{"formula": "orthorhombic La₅In₃O", "sg": "Fmmm", "xc": "DFT-PBEsol", "density of states within about 0.4 eV of the Fermi level [states/eV per atom]": 1.040}
{"formula": "Pd6Sn2Te", "sg": "P-62m", "xc": "HISS", "density of states within about 0.4 eV of the Fermi level [states/eV per atom]": 0.294}
{"formula": "orthorhombic Sr₂Rh₄CuSb₃", "sg": "C222", "xc": "DFT-r2SCAN", "density of states within about 0.4 eV of the Fermi level [states/eV per atom]": 0.611}
{"formula": "Ag3In5Sn", "sg": "Cm", "case": "neutral In vacancy (site 2 of 5), 27-atom cell", "xc": "DFT-r2SCAN", "density of states within about 0.4 eV of the Fermi level [states/eV per atom]": 0.398}
{"formula": "C15 NbCr2", "sg": "Fd-3m", "case": "Au substituting for Nb, 1 in 8", "xc": "rev-vdW-DF2", "density of states within about 0.4 eV of the Fermi level [states/eV per atom]": 1.043}
{"formula": "trigonal Ru₃Ir₂Co", "sg": "P3̄m1", "xc": "WC", "density of states within about 0.4 eV of the Fermi level [states/eV per atom]": 1.086, "spin polarisation near the Fermi level [%]": -5.21, "largest spin moment on one atom [μB]": 1.241}
{"formula": "orthorhombic SrMg₄Zn", "sg": "Pmma", "xc": "DFT-PBEsol", "density of states within about 0.4 eV of the Fermi level [states/eV per atom]": 0.483}
{"formula": "rhombohedral La₂Ir₃Ga", "sg": "R3̄m", "xc": "DFT-r2SCAN", "density of states within about 0.4 eV of the Fermi level [states/eV per atom]": 0.513}
{"formula": "tetragonal ThIrSi₃", "sg": "I4mm", "case": "Hᵢ (q = 0), -2% biaxial strain in the (001) plane of the ordered structure, 25-atom supercell", "xc": "DFT-r2SCAN", "density of states within about 0.4 eV of the Fermi level [states/eV per atom]": 0.340}
{"formula": "tetragonal Sc₁₂In₃Sn", "sg": "P4/mmm", "case": "Mg_In (site 1 of 2), site fraction 1/6", "xc": "DFT (LDA)", "density of states within about 0.4 eV of the Fermi level [states/eV per atom]": 1.507}
{"formula": "Heusler ScPd2Sn", "sg": "Fm-3m", "xc": "DFT-r2SCAN", "density of states within about 0.4 eV of the Fermi level [states/eV per atom]": 0.453}
{"formula": "HfZr2N", "sg": "R-3m", "case": "O substituting for N, 1 in 7", "xc": "DFT-r2SCAN", "density of states within about 0.4 eV of the Fermi level [states/eV per atom]": 0.862}
{"formula": "monoclinic Hf₆ZrCN₆", "sg": "Cm", "case": "S_N (site 2 of 6), site fraction 1/18", "xc": "HSE03", "density of states within about 0.4 eV of the Fermi level [states/eV per atom]": 0.253}
{"formula": "orthorhombic MgScAu₂Si₂", "sg": "Amm2", "xc": "DFT-HSE06", "density of states within about 0.4 eV of the Fermi level [states/eV per atom]": 0.251}
{"formula": "orthorhombic ordered V₃Te₀.₅Se₁.₅", "sg": "Amm2", "xc": "vdW-DF3-opt2", "density of states within about 0.4 eV of the Fermi level [states/eV per atom]": 0.775}
{"formula": "TaSi3C4", "sg": "Amm2", "case": "neutral Ta vacancy, 32-atom cell", "xc": "DFT-r2SCAN", "density of states within about 0.4 eV of the Fermi level [states/eV per atom]": 0.083}
{"formula": "CaAg6Ga4", "sg": "P-6m2", "case": "Pt substituting for Ag (10-fold site), 1 in 18", "xc": "DFT-PBEsol", "density of states within about 0.4 eV of the Fermi level [states/eV per atom]": 0.366}
{"formula": "trigonal TaNbMo₅P₇", "sg": "P3m1", "case": "As_P (site 2 of 7), site fraction 1/21", "xc": "DFT-PBEsol", "density of states within about 0.4 eV of the Fermi level [states/eV per atom]": 0.424}
{"formula": "hexagonal Zr₆Al₂P", "sg": "P6̄2m", "case": "v_Zr (q = 0) (11-fold site), 27 atoms/cell", "xc": "TM", "density of states within about 0.4 eV of the Fermi level [states/eV per atom]": 0.927}
{"formula": "Sc8Te", "sg": "P-62m", "case": "neutral Sc vacancy (12-fold site), 27-atom cell", "xc": "DFT-HSE06", "density of states within about 0.4 eV of the Fermi level [states/eV per atom]": 0.722}
{"formula": "orthorhombic Ca₅Pd₂Ge", "sg": "Fmmm", "xc": "SCAN+rVV10", "density of states within about 0.4 eV of the Fermi level [states/eV per atom]": 0.492}
{"formula": "NiAs-type SnCu", "sg": "P6₃/mmc", "case": "As_Cu, 12.5% As-doped", "xc": "DFT-PBEsol", "density of states within about 0.4 eV of the Fermi level [states/eV per atom]": 0.374}
{"formula": "trigonal Mg₃RuZn₈", "sg": "P3m1", "case": "v_Zn (q = 0) (site 1 of 4), 36 atoms/cell", "xc": "DFT-PBEsol", "density of states within about 0.4 eV of the Fermi level [states/eV per atom]": 0.283}
{"formula": "tetragonal MgPd₉Cu₂", "sg": "P4/mmm", "xc": "DFT-r2SCAN", "density of states within about 0.4 eV of the Fermi level [states/eV per atom]": 0.847}
{"formula": "tetragonal Zr₂TiSn", "sg": "P4/mmm", "xc": "GAM", "density of states within about 0.4 eV of the Fermi level [states/eV per atom]": 1.362}
{"formula": "Ga2Al4N5P", "sg": "P3m1", "case": "neutral N interstitial, 36-atom cell", "xc": "rSCAN", "density of states within about 0.4 eV of the Fermi level [states/eV per atom]": 0.077}
{"formula": "monoclinic YRhBi₂", "sg": "C2/m", "case": "Au_Rh, site fraction 1/8", "xc": "SOGGA", "remark": "doubtful: the cells may differ in a second way, such as a distortion that only some of them made, so their differences needn't come from the stated change", "density of states within about 0.4 eV of the Fermi level [states/eV per atom]": 0.549}
{"formula": "La2Ir5Ni5", "sg": "Pmmm", "case": "Co substituting for Ir (next to 4 Ir and 4 Ni), 1 in 10", "xc": "DFT-r2SCAN", "density of states within about 0.4 eV of the Fermi level [states/eV per atom]": 0.945}
{"formula": "Rh2Pt3", "sg": "I4/mmm", "case": "neutral Pt-on-Rh antisite, 45-atom cell", "xc": "r2SCAN+SOC", "density of states within about 0.4 eV of the Fermi level [states/eV per atom]": 1.462}
{"formula": "D03 Fe₃Al", "xc": "MVS", "density of states within about 0.4 eV of the Fermi level [states/eV per atom]": 0.730, "spin polarisation near the Fermi level [%]": -55.02, "largest spin moment on one atom [μB]": 2.732, "lab value": "ordered moment 2.18 μB (DO3, for Fe, 300 K, Fe_II site, spin moment, corrected to perfect atomic order)"}
{"formula": "cubic CaAgCu₄", "sg": "F4̄3m", "case": "Hf_Ca, site fraction 1/4", "xc": "HSEsol", "density of states within about 0.4 eV of the Fermi level [states/eV per atom]": 0.375}
{"formula": "cubic SrAg₅", "sg": "F4̄3m", "case": "Oᵢ (q = 0), 24 atoms/cell", "xc": "N12", "density of states within about 0.4 eV of the Fermi level [states/eV per atom]": 0.348}